rhombohedral silver indium ditelluride in R-3m, rhombohedral by r2SCAN -> lattice constant a 4.260 Å, lattice constant c 20.78 Å
InGaO3 in R32, neutral In-on-Ga antisite, 40-atom cell, from the pure elements by PET-OMat-S (machine-learned potential) -> defect formation energy 0.7 eV
CrBO3 in R-3c by PBE -> largest spin moment on one atom 2.824 μB
rhombohedral ordered GaTe0.5Se0.5 in R3m, rhombohedral, free-standing 2D crystal, 1 monolayer by LDA (remark: doubtful) -> electron affinity 4.0 eV
YScN2 in P4/mmm, (110) surface, 11.7 Å film by PBE (remark: doubtful: it includes the strain energy of another functional's geometry) -> surface energy 0.9 J/m2
trigonal Co1 Ni2 in P-3m1, trigonal, (0001) face, 18.0 Å thick film by vdW-DF -> net moment 1.0 μB/atom
In2AlPAs2 in Cm, neutral As vacancy (next to 1 Al and 3 In), 36-atom cell by PBE -> mean outward shift of the defect site's first shell of neighbours -0.186 Å, largest shift of a host atom 0.492 Å
tetragonal Ag1 Cu2 Ni1 in I-4m2, tetragonal, (100) face, 5.5 Å thick film by PBEsol -> calculated band gap 0.0 eV